Calculated properties

* AgTlVF6 (F-43m), -4.5% biaxial strain in the (111) plane: PET-OMat-S (machine-learned potential) average volume per atom 17.8 A^3/atom